DFT results

r2SCAN+rVV10 gives the 180° domain wall on (100) in tetragonal PbTi0.583Zr0.417O3 (one random arrangement of 180 sites) (remark: not checked against measurements; the path didn't fully converge) a mean domain-wall motion barrier (rigid planar wall, one step) of 43 mJ/m².
HSE06 on r2SCAN+rVV10 geometries gives the 180° DW on (10-10) in wurtzite-type Al0.796B0.204N (IDB*-type inversion domain wall (zigzag), one random occupation of a 216-site cell) (remark: not checked against measurements; the path didn't fully converge) a mean domain-wall motion barrier (rigid planar wall, one step) of 441 mJ/m².
r2SCAN on r2SCAN+rVV10 geometries gives a 180° domain wall on the (010) plane of Pca2_1 Hf0.889La0.056Ta0.056O2 (same tetragonal pattern on both sides, polar layers in registry, one random alloy configuration, 216-site supercell) (remark: not checked against measurements) a mean barrier for the wall to move one step, held flat (with oxygen staying in its cation tetrahedron) of 85 mJ/m².